r2SCAN gives Ho1 O4 Sb1 (No. 14) (remark: 4f levels left out) a distance to the convex hull of 0.0 meV atom⁻¹, a D_calc of 7.87 g cm⁻³ and a formation enthalpy with spin-orbit coupling of -2.646 eV/atom.
r2SCAN gives Ra2BiTaO6 (R-3) an electron eff. mass (ab plane) of 0.76 mₑ and a me*[001] of 0.79 mₑ.